Q: What does HSE06 on r2SCAN geometries give for an O atom (bonded to 2 In and 1 Ga; 3.13 Å from the defect) at an O vacancy (charge +2; the missing O was bonded to 1 In, 1 Ga and 1 Zn; nearest metals Zn at 2.2 Å, Ga at 2.5 Å, In at 2.7 Å, Ga at 3.2 Å and In at 3.4 Å) in a-InGaZnO4 (cooling rate 3 K/ps) (remark: such values missed their lab check; a learned potential made the glass)?
A: The ¹⁷O NMR quadrupolar coupling parameter C_Q is 5.43 MHz.

Task: estimate the r2SCAN with semicore states result for an O atom (bonded to 4 In and 1 Zn at 2.12 to 2.41 Å) in amorphous oxide of In and Zn in the atomic ratio 5:1 (melt-quench model no. 1, without defects) (remark: such values missed their lab check; a learned potential made the glass; the sign means little, as η is near 1).
Answer: ¹⁷O NMR quadrupolar coupling parameter C_Q -1.25 MHz